crystal; space group; functional; net magnetic moment [μB per atom]
BaMg11Zn12Se24; Pm; HSEsol; 0.00